Calculated properties

Task: estimate the r2SCAN+rVV10 on rev-vdW-DF2 geometries result for an ordered monolayer of the alkyne C14H26 (R-C≡CH → RCC* + ½ H2, R = dodecyl) on clean ruthenium (0001) surface (remark: not checked against measurements; a small difference, which magnifies errors).
Answer: ΔE per added molecule (3.97 → 4.54 molecules/nm², ΔE < 0 favorable) -2.6 eV and ΔE per added molecule (4.54 → 5.29 molecules/nm², ΔE < 0 favorable) -3.1 eV

Q: What does DFT-HSE06 give for Pca2₁ ZrO2:N (3.12% anion-site substitution, 1.56% of O sites vacant for charge compensation) (fully relaxed Zr32O61N2 supercell) (remark: not checked against measurements)?
A: The Hill average of the bulk modulus, K_H is 213 GPa and the G_VRH is 105 GPa.

Task: estimate the CCSD(T)//ωB97X-D3(BJ) result for the gas-phase dissociative ionization e⁻ + B(vinyl)Cl2 → B(vinyl)Cl + Cl⁺ + 2 e⁻ (remark: not checked against measurements).
Answer: thermochemical threshold E_th(0 K) 18.09 eV

Task: estimate the rev-vdW-DF2 result for the reaction Ti(C2H5)Cl3* → TiCl3* + C2H5* on Al-terminated Al3Ti(110).
Answer: breaking Ti-C bond distance at the TS 3.73 Å, magnitude of the TS imaginary frequency with the slab atoms held fixed 87 cm^-1, transition-state net Bader charge of the adsorbate -1.88 e and ZPE correction to the forward barrier -0.06 eV

Q: What does r2SCAN molecular dynamics give for one impact of a neutral 15 eV He atom on pristine W(100) (projectile launched perpendicular to the surface, aimed to miss top-layer tungsten by 1.19 Å and tungsten 1.5 Å deep by 1.11 Å, 0 K substrate, depths taken from the highest host atom, negative above it) (remark: one trajectory, not a mean)?
A: The E_kin,proj(t = 45.8 fs) is 13.52 eV.

Q: What does optB86b-vdW give for an antiparallel bilayer of ZrSe2 in AbC AcB stacking (at -4% biaxial strain, sites lettered from the bottom, anions in capitals) (remark: not checked against measurements; rough, as the gap is nearly or fully closed; sensitive to the choice of valence shells)?
A: The van der Waals gap (distance between facing atomic planes) is 3.061 Å.

Task: estimate the LC-ωPBE-D3(BJ)/SMD//B3LYP-D4 result for Si–O bond scission by HF2⁻(aq) in the As-doped oxide cluster model SiF3-OAs(OH)2 (associative pathway, 3 additional explicit waters, etchant concentration 1 mol/L) (remark: this method missed its lab check; in ωB97M-V/SMD it lies below a neighboring minimum, so is no barrier from that side).
Answer: Gibbs energy at 25 °C of transition state 5 (3 hydrogen transfers) with respect to the infinitely separated reactants -23.4 kJ/mol

Task: estimate the DFT-HSE06 result for CaAu2 (space group Imma, no. 74) (r²SCAN geometry, a < b < c setting).
Answer: ⟨v_F⟩ 10.4 ×10⁵ m/s

Q: What does transition-state theory on rev-vdW-DF2//r2SCAN+rVV10 give for the reaction N-H* + Hf(NO3)4 → N-Hf(NO3)3* + HNO3 on NH2/NH3-terminated AlN(0001), with NH2 on 3/4 and NH3 on 1/4 of the topmost Al atoms (1.00 nm² surface unit cell, gas-phase pressure of 10 Pa) (remark: this method missed its lab check on sticking probabilities; a higher saddle may lie on the way; an upper limit; the adsorbed molecule has a nearly broken bond; the polar slab has an unscreened field)?
A: The log10 of the net turnover frequency in s⁻¹ at 150 °C, neglecting competing reactions is -16.8, the log10 of the net turnover frequency in s⁻¹ at 250 °C, neglecting competing reactions is -14.1, the log10 of the net turnover frequency in s⁻¹ at 350 °C, neglecting competing reactions is -12.2 and the log10 of the net turnover frequency in s⁻¹ at 450 °C, neglecting competing reactions is -10.8.

Q: What does harmonic transition-state theory on RPBE//rev-vdW-DF2 give for H atom transfer from adsorbed CH3C(CH2)CH3 to the Si-terminated (112) surface of tetragonal MoSi2, leaving CH3C(CH2)CH2*?
A: The log10 of the forward rate coefficient in s⁻¹ at 200 °C is 9.5, the log10 of the forward rate coefficient in s⁻¹ at 300 °C is 10.3, the log10 of the forward rate coefficient in s⁻¹ at 400 °C is 10.8, the common logarithm of the rate constant of the back reaction in s⁻¹ per site, at 300 °C and unit coverages is 8.2 and the log10 of the reactive sticking coefficient at 300 °C is -6.2.

Q: What does PW6B95-D3(BJ)//ωB97X-D3(BJ) give for the gas-phase protolysis Pt(MeCp)(CH3)3 + HN(CH3)2 → Pt(N(CH3)2)(MeCp)(CH3)2 + CH4 (remark: the same calculation in ωB97M-V missed its lab check on activation energies)?
A: The ΔH‡ (298 K, singlet path, vs. separated reactants) is 184.8 kJ/mol.

Q: What does HSE06 on r2SCAN geometries give for an extra Mo atom in amorphous GeO2 (Fermi level at mid-gap) (remark: not checked against measurements; a learned potential made the glass; a higher charge may be more stable)?
A: The minimum-energy charge state q is 1 e.

Task: estimate the r2SCAN on HSE06 geometries result for a Fe interstitial defect in β-Si3N4 (charge -2, spin 1, about Cs symmetry, nucleus: Si with 4 N at 1.71 to 1.74 Å, 3.69 Å from the atom with the most spin, mean of 2 alike).
Answer: local spin population from Voronoi analysis -0.001 electrons

Task: estimate the optB88-vdW//r2SCAN+rVV10 result for the reaction AlMe2(OiPr) → C5H12AlO* + H* (by C-H scission; AlMe2(OiPr) = isopropoxodimethylaluminium) on pristine Mo(110) (1.12 nm² periodic slab model) (remark: not checked against measurements; other bonds change too).
Answer: reaction energy to the adsorbed products, relative to the separated reactants -3.31 eV

Q: What does rev-vdW-DF2 give for the cyclo[C(CH2CH3)(SiI)CHCHCHCH] ring on Ni-terminated Ni2Si(100), δ phase, axes ordered b < a < c?
A: The length of the Si–I bond in the adsorbed state is 2.75 Å.

Task: estimate the scalar-relativistic Hartree-Fock result for a free pair of neutral beryllium and vanadium atoms (lowest state found, referenced to the free atoms) (remark: not checked against measurements).
Answer: V(r = 0.3 Å) 891.3 eV, V(r = 0.35 Å) 612.2 eV, V(r = 0.4 Å) 436.9 eV, V(r = 0.45 Å) 323.0 eV, V(r = 0.5 Å) 245.8 eV and V(r = 0.6 Å) 149.0 eV

Q: What does RPBE//r2SCAN+rVV10 give for the reaction BH3(g) → BH2* + H* (dissociative adsorption) at two neighbouring atoms of a step's edge (bare Si and bare Si) on otherwise H-terminated 4H-SiC(000-1) with bilayer steps (2.62 nm² simulation cell) (remark: not checked against measurements; a structure isn't fully relaxed; its electronic state is in doubt)?
A: The E_rxn (product vs. separated reactants) is -2.12 eV.

Q: What does RPBE give for SiH4/TiC(100), clean surface (coverage 0.82 per nm², reacted: split into SiH3 (on C and Ti) and H (on C), 1 Si-H bond opened) (remark: the same calculation in r2SCAN+rVV10 missed its lab check; other products may be lower)?
A: The reaction energy for chemisorption from the gas, with reaction at the surface (negative = exothermic) is -1.15 eV.

Task: estimate the r2SCAN+rVV10 result for 3-atom Mo cluster on the clean buckled-dimer Si(100)-p(2×2) surface (most stable configuration found, no reaction with the surface) (remark: this method missed its lab check; may include a change of the surface itself; an atom lies within the surface; rests on an intact structure that is metastable against reacting with the surface).
Answer: cluster binding energy per atom vs. separated adatoms on the surface (positive = bound) 0.42 eV, detachment energy of one atom to an isolated adatom 0.33 eV, energy per atom relative to the bulk metal 1.47 eV and binding energy per atom relative to free atoms (positive = bound) 4.52 eV

Q: What does DFT-HSE06 give for C on the Al site in alpha-AlF3 (remark: a charge may not be stable; the host's gap may be too narrow; this method missed its lab check)?
A: The (0/1+) CTL above the VBM is 6.29 eV, the (0/1+) CTL below the CBM is 4.24 eV, the (1−/0) CTL above the VBM is 6.40 eV and the (1−/0) CTL below the CBM is 4.13 eV.

Q: What does RPBE//rev-vdW-DF2 give for the reaction Ir(C2H5)(CO)3* → Ir(C2H4)(CO)3* + H* on Ir(111) (remark: a ligand is bound by another atom than usual; only an estimate, as no saddle converged; further bonds break past the saddle)?
A: The reaction barrier measured from the adsorbed reactant is 0.56 eV.

Q: What does transition-state theory with Eckart tunneling on PW6B95-D3(BJ)//ωB97X-D3(BJ) give for the gas-phase ligand exchange Rh(acac)(cod) + Al(CH3)3 → Rh(CH3)(cod) + Al(acac)(CH3)2 (acac: acetylacetonate, cod: 1,5-cyclooctadiene) (remark: not checked against measurements; in ωB97M-V at 300 °C it's limited by collisions, so only an upper bound; one step's saddle wasn't found in DFT; overstated, as the saddle lies below the reactants)?
A: The log10 of the high-pressure-limit rate constant (cm³ molecule⁻¹ s⁻¹) at 100 °C is -9.5, the log10 of the high-pressure-limit rate constant (cm³ molecule⁻¹ s⁻¹) at 200 °C is -9.5, the log10 of the high-pressure-limit rate constant (cm³ molecule⁻¹ s⁻¹) at 300 °C is -9.5 and the log10 of the high-pressure-limit rate constant (cm³ molecule⁻¹ s⁻¹) at 400 °C is -9.9.

Task: estimate the harmonic transition-state theory on rev-vdW-DF2 result for *AlF2I → *AlFI + *F on the Al/Ir-terminated IrAl(110) facet (remark: this method missed its lab check on barriers; a pose with a barely broken bond is lower).
Answer: log10 of the forward rate coefficient in s⁻¹ at 200 °C 0.9, log10 of the forward rate coefficient in s⁻¹ at 300 °C 2.9 and log10 of the forward rate coefficient in s⁻¹ at 400 °C 4.4

Task: estimate the rev-vdW-DF2 with spin-orbit coupling result for 4L WSe2 (AbA/CaC/AbA/BaB) (stacking order: bottom → top, anions: uppercase) (remark: not checked against measurements).
Answer: contribution of layer 1 from the bottom to the conduction band minimum 17 %, contribution of layer 2 from the bottom to the conduction band minimum 47 %, contribution of layer 3 from the bottom to the conduction band minimum 30 % and contribution of layer 4 from the bottom to the conduction band minimum 6 %